Calculations on cubic LaAlO₃ ((001) plane strained biaxially by +0.5%) with GGA-PBE (remark: doubtful) yield a hole mass (harmonic mean over directions) of 0.909 m_e.
With DFT-LDA, we obtain for trigonal SnTaSeTe₃ [P3m1] a calculated band gap of 0.00 eV.
Calculations on tetragonal K₂Ca₂AsBi [P4mm] with GGA-PBEsol (remark: doubtful) yield a hole mass (harmonic mean over directions) of 1.789 m_e.
With GGA-PBE, we obtain for rhombohedral Li₂PbTeO₆ [R3] a mean electron mass of 0.48 m_e.
Calculations on rhombohedral SrMgSe₂ [R-3m] with PBEsol+D3 (remark: without LO-TO splitting) yield a top optical phonon of 264 cm-1.
Calculations on rhombohedral IrNi₂Cu₂ [R-3m] with GGA-PBEsol yield a density of 12.34 g/cm³, a mean distance to the nearest neighbour of 2.497 Å, a lattice constant a of 2.588 Å, a lattice constant c of 30.38 Å and a mean distance from the Ir site to its 12 nearest neighbours of 2.569 Å.
Calculations on MnFe2Pt4Ni5 [Pmm2] (+1% biaxial strain in the (100) plane) with DFT-LDA yield a density of states within about 0.4 eV of the Fermi level of 1.013 states/eV per atom, a spin polarisation near the Fermi level of -23.12 %, a largest spin moment on one atom of 3.178 μB, an energy relative to the unstrained cell of 2.128 meV/atom and a mean in-plane stress, positive in tension of 2.716 GPa.
With GFN1-xTB (tight binding), we obtain for ZrSe2 [P-3m1] (-2% uniaxial strain along [1-100]) (remark: doubtful: it relaxed to a cell whose proportions differ from the given one's by over 8%) a volume of 24.2 Å³/atom.